{"formula": "TaN", "sg": "P-62m", "case": "+1% biaxial strain in the (0001) plane", "xc": "DFT-PBEsol", "remark": "doubtful: the k-mesh, or the interpolation on it, may be too coarse", "N(E) within ~0.2 eV of EF [states/eV per atom]": 0.096}
{"formula": "Cu2CoMnO4", "sg": "I-4m2", "case": "-0.5% biaxial strain parallel to (001)", "xc": "DFT-PBEsol", "ε⊥ (normal to the (001) plane) [%]": 0.713}
{"formula": "boron antimonide", "case": "freestanding sheet, biaxially strained in plane by +1%", "xc": "DFT (LDA)", "CBM depth below vacuum [eV]": 4.43}
{"formula": "ordered Sn0.3Si0.7", "sg": "R3m", "case": "+1.5% biaxial strain parallel to (0001)", "xc": "TPSS", "calculated band gap [eV]": 0.00}